Formula & Space group & System & Method & Result \\
\hline
Cd₂SSe₄Te & C2/m & 1 + 1 superlattice & revTPSS & N(E) within ~0.4 eV of EF 0.170 states/eV per atom \\
Fe3AlGe2 & P4/mmm & - & PET-OMat-S (machine-learned potential) & mean atomic volume 11.9 Å3/atom \\
Ti2CuAl2 & I4mm & - & GAM & formation energy per atom -0.32 eV atom⁻¹ \\
PtCoO2 & R-3m & - & r2SCAN meta-GGA & formation energy per atom -1.10 eV atom⁻¹ \\
La2S3 & P21/m & - & HSE06 hybrid DFT & median of the optical transition energies 6.072 eV \\
Ag₂GaInZn₂ & Pm & - & SCAN+rVV10 & N(E) within ~0.4 eV of EF 0.284 states/eV per atom \\
InO₄V-V & - & - & DFT (PBEsol) & formation energy per atom -2.08 eV atom⁻¹ \\
Ti2WAl2Ga & C2/m & - & HSE06 hybrid DFT & mean atomic volume 16.0 Å3/atom \\